At the DFT (PBEsol) level, Ru4HfNbSi4 (space group P4/mmm) shows a heat of formation of -0.59 eV atom⁻¹.

At the DFT (PBE) level, MnZnTe2 (space group Cm, monoclinic) shows a magnetization M of 0.00 μ_B/atom.